[r²SCAN+rVV10] Cd2 Se1 Te1 (No. 160) (remark: the crystal is unstable): decomposition energy for Se(s) loss = 1.38 eV per Se atom
[r²SCAN+rVV10] Y2MgSe4 (C2/m) (remark: the crystal is unstable): decomposition energy for Se(s) loss = 1.99 eV per Se atom
[r²SCAN+rVV10] Al1 Ge1 Se1 (No. 164) (remark: the crystal is unstable): decomposition energy for Se(s) loss = 1.73 eV per Se atom